* CdO₄Rb₂Zr (I4̄, #82): HSE06 volume 20.5 Å³/atom
* AgHf₂Zr (P4/mmm, #123), keeping the Hf₂NbAg lattice: r2SCAN-L calculated band gap 0.00 eV
* Co₆Ga₃Nb₂Ta (Immm, #71): MACE-MPA-0 (machine-learned potential) volume 13.1 Å³/atom
* C₃Nb₂Ta₂ (R3m, #160): HSE06 formation energy -0.70 eV/atom